First-principles data

- electron-attachment-induced fragmentation of gaseous Ga(CF3) into CF3⁻ and a neutral gallium atom: r²SCAN-D4//ωB97X-D3(BJ) (remark: not checked against measurements) E_th (thermochemical, 0 K) 1.08 eV
- dissociative ionization of gaseous RhS by electron impact to form Rh⁺ + S + 2 e⁻: ωB97M-V//ωB97X-D3(BJ) (remark: not checked against measurements; an atom's spin-orbit lowering may be too small) E_th (thermochemical, 0 K) 10.67 eV
- the gas-phase dissociative ionization e⁻ + Hf(CF3)Cl3 → HfCl3⁺ + CF3 + 2 e⁻: PBE0-D3(BJ)//ωB97X-D3(BJ) (remark: not checked against measurements) E_th (thermochemical, 0 K) 10.76 eV
- F-loss channel forming BrF4⁻ in DEA to gaseous BrF5: B2GP-PLYP-D3(BJ)//ωB97X-D3(BJ) (remark: not checked against measurements) E_th (thermochemical, 0 K) -3.15 eV
- gas-phase reaction e + SeO2(OH)2 → SeO(OH)2 + O⁺ + 2e: PBE0-D3(BJ)//ωB97X-D3(BJ) (remark: not checked against measurements) E_th (thermochemical, 0 K) 16.28 eV
- gas-phase ion-pair formation e⁻ + Mn(MeCp)(CO)3 → Mn(MeCp)(CO)2⁻ + CO⁺ + e⁻: r²SCAN-D4//ωB97X-D3(BJ) (remark: not checked against measurements; the double hybrid and the other functionals disagree) E_th (thermochemical, 0 K) 14.72 eV
- gas-phase dissociative electron attachment e⁻ + SiMe2(SMe) → SiMe2⁻ + SMe: CCSD(T)//ωB97X-D3(BJ) (remark: not checked against measurements) E_th (thermochemical, 0 K) 2.22 eV
- gas-phase dissociative ionization e⁻ + EtSH → CH3CH2S⁺ (rearranged) + H + 2 e⁻, parent molecule: ethanethiol: r²SCAN-D4//ωB97X-D3(BJ) (remark: not checked against measurements) E_th (thermochemical, 0 K) 10.72 eV
- gas-phase dissociative ionization e⁻ + HfEt(NMe2)2 → Hf(NMe2)2 + C2H5⁺ + 2 e⁻: B2GP-PLYP-D3(BJ)//ωB97X-D3(BJ) (remark: not checked against measurements) E_th (thermochemical, 0 K) 10.77 eV
- gas-phase dissociative ionization e⁻ + TiCpCl → TiCl⁺ + Cp + 2 e⁻: r²SCAN-D4//ωB97X-D3(BJ) (remark: not checked against measurements) E_th (thermochemical, 0 K) 11.62 eV
- gas-phase ion-pair dissociation e⁻ + CI3 → CI2⁺ + I⁻ + e⁻: CCSD(T)//ωB97X-D3(BJ) (remark: not checked against measurements) E_th (thermochemical, 0 K) 7.02 eV
- the gas-phase ion-pair formation e⁻ + SeEtCl → SeCl⁻ + C2H5⁺ + e⁻: r²SCAN-D4//ωB97X-D3(BJ) (remark: not checked against measurements) E_th (thermochemical, 0 K) 8.34 eV
- Cl-loss channel forming Ti(OH)3⁻ in DEA to gaseous TiCl(OH)3: CCSD(T)//ωB97X-D3(BJ) (remark: not checked against measurements; some of this molecule's thresholds have a large triples correction) E_th (thermochemical, 0 K) 3.94 eV
- gas-phase ion-pair formation e⁻ + InMe(NHMe) → In(NHMe)⁺ + CH3⁻ + e⁻: CCSD(T)//ωB97X-D3(BJ) (remark: not checked against measurements) E_th (thermochemical, 0 K) 8.04 eV
- the gas-phase ion-pair formation e⁻ + GaHCl → GaH⁺ + Cl⁻ + e⁻: B2GP-PLYP-D3(BJ)//ωB97X-D3(BJ) (remark: not checked against measurements) E_th (thermochemical, 0 K) 7.78 eV
- Br⁻ production by DEA to gas-phase SiBr3I with SiBr2I as the neutral fragment: PBE0-D3(BJ)//ωB97X-D3(BJ) (remark: not checked against measurements) E_th (thermochemical, 0 K) 0.36 eV
- Br⁻ production by DEA to gas-phase CFClBr2 with CFClBr as the neutral fragment: PBE0-D3(BJ)//ωB97X-D3(BJ) (remark: not checked against measurements) E_th (thermochemical, 0 K) -0.84 eV
- the gas-phase dissociative ionization e⁻ + Te(NMe2)(OH) → Te(NMe2)⁺ + OH + 2 e⁻: CCSD(T)//ωB97X-D3(BJ) (remark: not checked against measurements) E_th (thermochemical, 0 K) 10.14 eV
- gas-phase dissociative ionization e⁻ + disilazane → SiH3NH + SiH3⁺ + 2 e⁻: r²SCAN-D4//ωB97X-D3(BJ) (remark: not checked against measurements) E_th (thermochemical, 0 K) 12.63 eV
- the gas-phase dissociative ionization e⁻ + NiCl(OH) → Ni(OH) + Cl⁺ + 2 e⁻: ωB97M-V//ωB97X-D3(BJ) (remark: not checked against measurements) E_th (thermochemical, 0 K) 17.18 eV
- the gas-phase ion-pair formation e⁻ + InMeI → InI⁺ + CH3⁻ + e⁻: PBE0-D3(BJ)//ωB97X-D3(BJ) (remark: not checked against measurements) E_th (thermochemical, 0 K) 9.47 eV
- gas-phase ion-pair formation e⁻ + Si(allyl)F3 → Si(allyl)F2⁺ + F⁻ + e⁻: r²SCAN-D4//ωB97X-D3(BJ) (remark: not checked against measurements) E_th (thermochemical, 0 K) 10.81 eV
- gas-phase ion-pair dissociation e⁻ + GeOBr → GeBr⁺ + O⁻ + e⁻: ωB97M-V//ωB97X-D3(BJ) (remark: not checked against measurements) E_th (thermochemical, 0 K) 9.76 eV
- gas-phase dissociative electron attachment e⁻ + InMe2(AsH3) → InMe2⁻ + AsH3: CCSD(T)//ωB97X-D3(BJ) (remark: not checked against measurements) E_th (thermochemical, 0 K) -1.15 eV
- CO⁺ + MoBr2(CO)3 + 2e⁻ fragmentation channel of gas-phase MoBr2(CO)4 under electron impact: r²SCAN-D4//ωB97X-D3(BJ) (remark: not checked against measurements; a ground state's spin is unsure) E_th (thermochemical, 0 K) 14.91 eV
- the gas-phase dissociative electron attachment e⁻ + AsClBr → AsCl + Br⁻: CCSD(T)//ωB97X-D3(BJ) (remark: not checked against measurements) E_th (thermochemical, 0 K) -0.75 eV
- F-loss channel forming Si(SiH3)⁻ in DEA to gaseous Si(SiH3)F: B2GP-PLYP-D3(BJ)//ωB97X-D3(BJ) (remark: not checked against measurements) E_th (thermochemical, 0 K) 4.25 eV
- the gas-phase dissociative ionization e⁻ + SnMe(SiH3) → Sn(SiH3)⁺ + CH3 + 2 e⁻: r²SCAN-D4//ωB97X-D3(BJ) (remark: not checked against measurements) E_th (thermochemical, 0 K) 9.35 eV
- the gas-phase dissociative ionization e⁻ + AlCl2(NMe3) → AlCl2 + NMe3⁺ + 2 e⁻: CCSD(T)//ωB97X-D3(BJ) (remark: not checked against measurements) E_th (thermochemical, 0 K) 9.30 eV
- gas-phase dissociative electron attachment e⁻ + MgCl(OEt) → MgCl⁻ + OEt: PBE0-D3(BJ)//ωB97X-D3(BJ) (remark: not checked against measurements; a structure keeps a stray imaginary mode) E_th (thermochemical, 0 K) 2.21 eV
- gas-phase dissociative ionization e⁻ + SiHMeCl → SiMeCl + H⁺ + 2 e⁻: CCSD(T)//ωB97X-D3(BJ) (remark: not checked against measurements) E_th (thermochemical, 0 K) 16.01 eV
- gas-phase dissociative electron attachment e⁻ + Zr(NH2)3(NMe2) → Zr(NH2)3 + NMe2⁻: B2GP-PLYP-D3(BJ)//ωB97X-D3(BJ) (remark: not checked against measurements) E_th (thermochemical, 0 K) 3.37 eV